Sn on Zn's site next to a vacancy of O in wurtzite ZnO in P63mc (charge +2) was studied in r2SCAN meta-GGA (remark: such values missed their lab check, which had only other elements), where its initial-state chemical shift of the Zn 2p binding energy with respect to the defect-free host, averaged over 2 atoms located 2.6 Å from the center of the defect equals 1.81 eV, its initial-state chemical shift of the zinc 2p binding energy for one atom 2.7 Å from the centre of the defect, referenced to the perfect lattice equals 1.73 eV and its initial-state chemical shift of the zinc 2p binding energy for one atom 3.2 Å from the centre of the defect, referenced to the perfect lattice equals 0.98 eV.

Hf on In's site next to a vacancy of Zn in InGaZnO4 in P2/m (Ga and Zn ordered in rows, charge -1, on the In site with 6 O at 2.17 to 2.23 Å) was studied in r2SCAN meta-GGA (remark: such values missed their lab check, which had only other elements), where its initial-state chemical shift of the zinc 2p binding energy for one atom 2.8 Å from the centre of the defect, referenced to the perfect lattice equals -0.38 eV, its initial-state chemical shift of the gallium 2p binding energy for one atom 2.9 Å from the centre of the defect, referenced to the perfect lattice equals -0.43 eV, its initial-state chemical shift of the zinc 2p binding energy for one atom 4.3 Å from the centre of the defect, referenced to the perfect lattice equals -0.48 eV, its initial-state chemical shift of the gallium 2p binding energy for one atom 4.4 Å from the centre of the defect, referenced to the perfect lattice equals -0.64 eV and its initial-state chemical shift of the zinc 2p binding energy for one atom 4.4 Å from the centre of the defect, referenced to the perfect lattice equals -0.61 eV.